Calculated properties

At the r2SCAN with a full core hole level, an O atom (neighbours Ga at 1.80 Å (which has 4 O), Zn at 1.92 Å (4 O), In at 2.09 Å (6 O)) in InGaZnO4 (amorphous, quench rate = 3 K/ps) (melt-quench model no. 2, without defects, 1 eV smearing, energy calibration from the experimental ZnO peak position) (remark: not checked against measurements; a learned potential made the glass) shows an O K-edge XANES peak height (absolute cross section, peak 1 of 4) of 0.89 Mb, a maximum cross-section σ_max of O K-edge absorption peak 2 of 4 of 0.86 Mb, a photoabsorption cross-section σ at the 3rd of 4 O K-edge peaks of 0.97 Mb and an absolute height of the 4th of 4 oxygen K-edge XAS peaks of 0.44 Mb.